Computed values

r²SCAN gives the (100) facet of zircon-type ScAsO4 (terminated by O over ScAsO2) a Δz of surface O (positive away from the slab center) of -0.02 Å.

r²SCAN predicts that the (100) facet of RhSbP [P21/c, monoclinic] (terminated by Sb over Rh) has a work function φ of 5.05 eV.

r²SCAN+rVV10 with HSE06 band edges predicts that Nd substituting for Na in KNaTe [Pnma, orthorhombic] (remark: further charges may be stable; 4f levels left out) has a trap level Et − Ev (2+/+) of 2.08 eV, a trap depth Ec − Et (2+/+) of 0.81 eV, a trap level Et − Ev (+/0) of 2.77 eV and a trap depth Ec − Et (+/0) of 0.12 eV.

r²SCAN+rVV10 with HSE06 band edges gives S on O's site in C17H17ClN2O3 [P-1] (site 2i at 0.13 0.06 0.26, in equilibrium with the phases into which the crystal would decompose) (remark: further charges may be stable) an energy of defect formation with the Fermi level at the gap centre of 0.09 eV.

HSE predicts that the Ag-Ga pair (Ag_Zn–Ga_Zn) in wurtzite ZnO [P63mc, hexagonal] has a binding energy of the complex ((Ag_Zn-Ga_Zn)^+ from Ag_Zn^0 + Ga_Zn^+, energy released on pairing) of 0.19 eV and a binding energy of the complex ((Ag_Zn-Ga_Zn)^0 from Ag_Zn^- + Ga_Zn^+, energy released on pairing) of 0.56 eV.

r²SCAN with HSE06 band edges predicts that interstitial S in ZnAl2S4 [Fd-3m] (in the growth that favours it most) has a formation energy in the +4 charge state with the Fermi level at the valence band maximum of 1.53 eV, a formation energy in the +3 charge state with the Fermi level at the valence band maximum of 1.44 eV, a formation energy in the +2 charge state with the Fermi level at the valence band maximum of 1.45 eV, a formation energy in the +1 charge state with the Fermi level at the valence band maximum of 1.66 eV, a formation energy in the 0 charge state with the Fermi level at the valence band maximum of 2.65 eV and a formation energy in the -1 charge state with the Fermi level at the valence band maximum of 6.50 eV.

r²SCAN with HSE06 band edges predicts that Cl substituting for O in BaAg2O2 [I41/amd, tetragonal] (in equilibrium with the phases into which the crystal would decompose) (remark: further charges may be stable) has an energy of defect formation with the Fermi level at the gap centre of 2.39 eV.

HSE gives the (111) facet of BaSF [C2/m, monoclinic] (terminated by SF over 2 Ba, from the bulk band edges) an ionisation energy of 4.95 eV.

r²SCAN+rVV10 with HSE06 band edges predicts that Mg substituting for Ga in Ga4SbAs3 [P-43m, cubic] has a trap level Et − Ev (0/-) of 0.03 eV and a trap depth Ec − Et (0/-) of 0.80 eV.

r²SCAN+rVV10 predicts that the (0001) facet of La5Sb3Br [P63/mcm, hexagonal] (terminated by La3Sb3 over La2Br and, on the other side, terminated by La2Br over La3Sb3) has a surface energy γ̄ (mean of top and bottom surfaces) of 0.93 J/m2 and a mean direction-averaged surface stress (tensile positive) of 0.7 N/m.

r²SCAN+U gives the (10-12) facet of Ca2VO3 [P-3m1, trigonal] (terminated by Ca2VO3 over Ca2VO3) a surface energy γ of 0.92 J/m2.

r²SCAN+rVV10 gives Cs4CeO4 [C2/m, monoclinic] a formation energy from the elements of -2.14 eV per atom.

HSE gives S substituting for F in cubic perovskite CsCaF3 (remark: further charges may be stable) a trap level Et − Ev (0/-) of 4.99 eV and a trap depth Ec − Et (0/-) of 4.25 eV.

r²SCAN+rVV10 predicts that a random solid solution of CdSe0.629Te0.371 [F-43m, cubic] has a volume of 30.6 Å3/atom.

HSE predicts that Mg substituting for Sn in rutile SnO2 [P42/mnm, tetragonal] has a trap level Et − Ev (0/-) of 0.94 eV, a trap depth Ec − Et (0/-) of 1.91 eV, a trap level Et − Ev (-/2-) of 1.20 eV and a trap depth Ec − Et (-/2-) of 1.64 eV.

r²SCAN gives a dilute V impurity in B2 CoAl (remark: it replaces Al; with a chemical potential of -1.07 eV for the replaced atom) an enthalpy of solution from the pure element of -0.34 eV.

r²SCAN predicts that the (-221) facet of Mg4TiN4 [P-1, triclinic] (terminated by MgN (out of Mg4TiN4) over Mg3TiN3 (out of Mg4TiN4) and Mg4TiN4, from the bulk band edges) has a conduction band minimum below the vacuum level of 2.44 eV.

r²SCAN gives the (001) facet of La9AlSn2 [P4/mmm, tetragonal] (terminated by 2 La over LaSn, 2 La and LaAl and, on the other side, terminated by LaSn over 2 La and LaAl) a surface energy γ̄ (mean of top and bottom surfaces) of 0.79 J/m2 and a mean direction-averaged surface stress (tensile positive) of 1.4 N/m.

r²SCAN with HSE06 band edges gives interstitial Cu in ilmenite-type CuVO3 [R-3] (in the growth that favours it most) an energy of defect formation with the Fermi level at the gap centre of 2.10 eV.

HSE predicts that H in an interstitial position in Ga2SbP [I-42d, tetragonal] has a trap level Et − Ev (+/-) of 0.86 eV and a trap depth Ec − Et (+/-) of 0.73 eV.

r²SCAN predicts that Ag3AuF12 [P-1, triclinic] has a Fermi-level DOS including spin-orbit effects of 0.07 per eV per atom.

r²SCAN predicts that the (10-10) facet of NbCrGe [P-62m, hexagonal] (terminated by Nb over Ge) has a Δz of surface Nb (positive away from the slab center) of -0.30 Å.

r²SCAN predicts that the (110) surface of La2CuO4 [Cmce] (ending in half a plane of Cu over La) has an empty surface state depth below EC of 0.54 eV and an average surface stress (fxx + fyy)/2 (positive in tension) of 0.7 N/m.

HSE predicts that Gd substituting for Ce in CeHf3O8 [P1, triclinic] (remark: 4f levels left out) has a trap level Et − Ev (+/-) of 0.90 eV and a trap depth Ec − Et (+/-) of 2.76 eV.

r²SCAN predicts that the (110) facet of rock-salt YN [Fm-3m, cubic] (terminated by YN over YN) has a surface energy γ of 2.40 J/m2.

r²SCAN+rVV10 with HSE06 band edges gives Gd substituting for Ag in BaAgScSe3 [P21/m, monoclinic] (remark: further charges may be stable; 4f levels left out) a trap level Et − Ev (2+/+) of 1.30 eV, a trap depth Ec − Et (2+/+) of 0.11 eV, a trap level Et − Ev (+/0) of 1.39 eV and a trap depth Ec − Et (+/0) of 0.03 eV.

r²SCAN+rVV10 predicts that the (100) facet of BaSrSnSe4 [Ama2, orthorhombic] (terminated by half a plane of Ba over Se) has a height of occupied surface states above the valence-band maximum (VBM) of 0.35 eV and an average surface stress (fxx + fyy)/2 (positive in tension) of 0.1 N/m.

r²SCAN with HSE06 band edges predicts that Si substituting for P in Zn7P10 [Fdd2, orthorhombic] (site 16b at 0.05 0.37 0.6) has a trap level Et − Ev (+/0) of 0.49 eV, a trap depth Ec − Et (+/0) of 1.63 eV, a trap level Et − Ev (0/-) of 0.52 eV and a trap depth Ec − Et (0/-) of 1.59 eV.

r²SCAN predicts that the (210) surface of Ti3VN4 [Pm-3m] (ending in Ti2N2 over TiVN2 and, on the other side, ending in TiVN2 over Ti2N2) has a surface energy γ̄ (mean of top and bottom surfaces) of 2.30 J/m2 and a mean direction-averaged surface stress (tensile positive) of 2.2 N/m.

r²SCAN+rVV10 with HSE06 band edges predicts that C substituting for P in CdSnAsP [I212121, orthorhombic] (in the growth that favours it most) has an energy of defect formation with the Fermi level at the gap centre of 2.78 eV.

r²SCAN+rVV10 predicts that the (102) facet of ZrSeS2 [P21/m, monoclinic] (terminated by half a plane of S over Se, half a plane of S and Zr) has a calculated Eg,surf of 0.87 eV.

HSE gives a Sb vacancy in Sr2MgBiSb [Cmc21, orthorhombic] a trap level Et − Ev (2+/+) of 0.35 eV, a trap depth Ec − Et (2+/+) of 0.83 eV, a trap level Et − Ev (+/0) of 1.16 eV and a trap depth Ec − Et (+/0) of 0.02 eV.